At the the Bethe-Salpeter equation (on r²SCAN's bands) level, Cs₂LiScI₆ [Fm3̄m, no. 225] shows a Bethe-Salpeter binding energy Eb of the first singlet exciton of 0.904 eV, an energy offset ΔE of the lowest optically bright exciton from the lowest singlet state of 387 meV, an E(first non-dark singlet) − E(S1) of 387 meV, a first bright exciton's total oscillator strength of 1.75 per nm³, an oscillator strength f of the lowest-energy bright exciton, maximized over light polarization of 1.7 per nm³ and an exciton singlet–triplet splitting of 82.7 meV.
At the the Bethe-Salpeter equation (on r²SCAN's bands) level, CsLuSiS₄ [P2₁, no. 4] shows a Bethe-Salpeter binding energy Eb of the first singlet exciton of 0.637 eV, an energy offset ΔE of the lowest optically bright exciton from the lowest singlet state of 359 meV, an E(first non-dark singlet) − E(S1) of 90 meV, a first bright exciton's total oscillator strength of 0.16 per nm³, an oscillator strength f of the lowest-energy bright exciton, maximized over light polarization of 0.5 per nm³ and an exciton singlet–triplet splitting of 40.8 meV.
At the the Bethe-Salpeter equation (on r²SCAN's bands) level, TiO₂(B) shows a Bethe-Salpeter binding energy Eb of the first singlet exciton of 0.729 eV, an energy offset ΔE of the lowest optically bright exciton from the lowest singlet state of 8 meV, a first bright exciton's total oscillator strength of 0.43 per nm³, an oscillator strength f of the lowest-energy bright exciton, maximized over light polarization of 1.3 per nm³ and an exciton singlet–triplet splitting of 38.5 meV. Measurements on TiO2 (rutile, P42/mnm) find an exciton binding energy of 4 meV.
According to the Bethe-Salpeter equation (on r²SCAN's bands), CsCa2Br5 [I4/mcm] (gap: HSE06) has a Bethe-Salpeter binding energy Eb of the first singlet exciton of 0.951 eV, an energy offset ΔE of the lowest optically bright exciton from the lowest singlet state of 182 meV, a first bright exciton's total oscillator strength of 0.27 per nm³, an oscillator strength f of the lowest-energy bright exciton, maximized over light polarization of 0.4 per nm³ and an exciton singlet–triplet splitting of 19.0 meV.
At the the Bethe-Salpeter equation (on r²SCAN's bands) level, KMgBe₃F₉ [P6̄c2, no. 188] shows a Bethe-Salpeter binding energy Eb of the first singlet exciton of 1.966 eV, an energy offset ΔE of the lowest optically bright exciton from the lowest singlet state of 20 meV, an E(first non-dark singlet) − E(S1) of 20 meV, a first bright exciton's total oscillator strength of 0.31 per nm³, an oscillator strength f of the lowest-energy bright exciton, maximized over light polarization of 0.9 per nm³ and an exciton singlet–triplet splitting of 144.5 meV.
At the the Bethe-Salpeter equation (on r²SCAN's bands) level, monoclinic HfO₂ [P2₁/c, no. 14] shows a Bethe-Salpeter binding energy Eb of the first singlet exciton of 0.596 eV, an energy offset ΔE of the lowest optically bright exciton from the lowest singlet state of 0.000 meV, an E(first non-dark singlet) − E(S1) of 0.000 meV, a first bright exciton's total oscillator strength of 1.02 per nm³, an oscillator strength f of the lowest-energy bright exciton, maximized over light polarization of 3.1 per nm³ and an exciton singlet–triplet splitting of 46.5 meV.
At the the Bethe-Salpeter equation (on r²SCAN's bands) level, Lu₂WO₆ [P2/c, no. 13] shows a Bethe-Salpeter binding energy Eb of the first singlet exciton of 1.019 eV, an energy offset ΔE of the lowest optically bright exciton from the lowest singlet state of 215 meV, an E(first non-dark singlet) − E(S1) of 5 meV, a first bright exciton's total oscillator strength of 0.11 per nm³, an oscillator strength f of the lowest-energy bright exciton, maximized over light polarization of 0.3 per nm³ and an exciton singlet–triplet splitting of 270.8 meV.
At the the Bethe-Salpeter equation (on r²SCAN's bands) level, Cs₂TlYI₆ [Fm3̄m, no. 225] shows a Bethe-Salpeter binding energy Eb of the first singlet exciton of 0.654 eV, an energy offset ΔE of the lowest optically bright exciton from the lowest singlet state of 161 meV, an E(first non-dark singlet) − E(S1) of 161 meV, a first bright exciton's total oscillator strength of 0.36 per nm³, an oscillator strength f of the lowest-energy bright exciton, maximized over light polarization of 0.4 per nm³ and an exciton singlet–triplet splitting of 131.0 meV.
According to the Bethe-Salpeter equation (on r²SCAN's bands), RbSr₃Sn₃Cl₁₃ [R3, no. 146] has a Bethe-Salpeter binding energy Eb of the first singlet exciton of 0.939 eV, an energy offset ΔE of the lowest optically bright exciton from the lowest singlet state of 0.000 meV, an E(first non-dark singlet) − E(S1) of 0.000 meV, a first bright exciton's total oscillator strength of 0.48 per nm³, an oscillator strength f of the lowest-energy bright exciton, maximized over light polarization of 1.5 per nm³ and an exciton singlet–triplet splitting of 755.3 meV.
According to the Bethe-Salpeter equation (on r²SCAN's bands), SrSiTeO₆ [P3̄1c, no. 163] (gap: HSE06) has a Bethe-Salpeter binding energy Eb of the first singlet exciton of 1.214 eV, an energy offset ΔE of the lowest optically bright exciton from the lowest singlet state of 409 meV, a first bright exciton's total oscillator strength of 0.54 per nm³, an oscillator strength f of the lowest-energy bright exciton, maximized over light polarization of 0.8 per nm³ and an exciton singlet–triplet splitting of 294.4 meV.
At the the Bethe-Salpeter equation (on r²SCAN's bands) level, double perovskite Ba₂InNbO₆ shows a Bethe-Salpeter binding energy Eb of the first singlet exciton of 1.058 eV, an energy offset ΔE of the lowest optically bright exciton from the lowest singlet state of 493 meV, an E(first non-dark singlet) − E(S1) of 493 meV, a first bright exciton's total oscillator strength of 2.83 per nm³, an oscillator strength f of the lowest-energy bright exciton, maximized over light polarization of 2.8 per nm³ and an exciton singlet–triplet splitting of 264.1 meV.
At the the Bethe-Salpeter equation (on r²SCAN's bands) level, Li2CO3 [Cmc21] shows a Bethe-Salpeter binding energy Eb of the first singlet exciton of 3.542 eV, an energy offset ΔE of the lowest optically bright exciton from the lowest singlet state of 2111 meV, a first bright exciton's total oscillator strength of 0.87 per nm³, an oscillator strength f of the lowest-energy bright exciton, maximized over light polarization of 2.6 per nm³ and an exciton singlet–triplet splitting of 276.8 meV.